Formula	Case	Functional	Remark	ΔG° at 25 °C [kJ/mol]
aqueous conversion of [Cu(C3H4N2)(OH)(H2O)3]⁺ (square pyramidal, doublet, ligand bound by 1 ring N, protonated at ring N) to [Cu(C3H4N2)(OH)(H2O)2]⁺ (square planar, doublet, ligand bound by 1 ring N, protonated at ring N)	balanced by liquid water; ligand, in any protonation state: imidazole	PBE0-D3(BJ)/SMD//B3LYP-D4 with no outer waters	not checked against measurements	-0.9
aqueous conversion of [Fe(C2H7O7P2)(H2O)4]²⁺ (octahedral, sextet, ligand bound by 2 phosphoryl O, protonated at alcohol O and phosphoryl O ×3) to [Fe(C2H7O7P2)(H2O)5]²⁺ (octahedral, sextet, ligand bound by 1 phosphoryl O, protonated at alcohol O and phosphoryl O ×3)	balanced by liquid water; ligand, in any protonation state: 1-hydroxyethane-1,1-diphosphonate	r2SCAN-D4/SMD//B3LYP-D4 with no outer waters	not checked against measurements	4.2